{"formula": "RhI₂Br", "sg": "C2/m, monoclinic", "xc": "r2SCAN+D4", "computed smallest direct gap [eV]": 1.26}
{"formula": "NaBiF₄", "sg": "R3̄m, rhombohedral", "xc": "HSE06", "computed smallest direct gap [eV]": 5.96}
{"formula": "KCuTiS₃", "sg": "C2/m, monoclinic", "xc": "r²SCAN", "computed smallest direct gap [eV]": 0.69}
{"formula": "Hg₂RhSeF₅", "sg": "Cm, monoclinic", "xc": "HSE06", "computed smallest direct gap [eV]": 2.42}
{"formula": "wulfenite (PbMoO₄)", "sg": "I4₁/a, tetragonal", "experiment": "density = 6.95 g/cm³ (tetragonal 4/m, single crystal)", "xc": "HSE06", "computed smallest direct gap [eV]": 4.12, "density [g/cm^3]": 6.70, "signed distance to the hull of all other phases (positive above) [meV/atom]": -75}
{"formula": "Pb2ThSi2O8", "sg": "R-3m", "xc": "HSE06", "computed smallest direct gap [eV]": 5.19}
{"formula": "Yb₂ThS₄", "sg": "I4̄2d, tetragonal", "xc": "HSE06", "computed smallest direct gap [eV]": 1.78}
{"formula": "BaCuBr3", "sg": "Cc", "xc": "HSE06", "computed smallest direct gap [eV]": 4.14}
{"formula": "Ba₂HfSnO₆", "sg": "Fm3̄m, cubic", "xc": "HSE06", "computed smallest direct gap [eV]": 5.91, "computed band gap with SOC [eV]": 5.91, "density [g/cm^3]": 7.78, "signed distance to the hull of all other phases (positive above) [meV/atom]": -8}
{"formula": "sofiite (Zn₂(SeO₃)Cl₂)", "xc": "HSE06", "computed smallest direct gap [eV]": 5.67}
{"formula": "ZrCl₄", "sg": "I4/mmm, tetragonal", "xc": "r2SCAN+rVV10", "computed smallest direct gap [eV]": 1.98}
{"formula": "NaAgI₂", "sg": "P3m1, trigonal", "xc": "HSE06", "computed smallest direct gap [eV]": 3.08}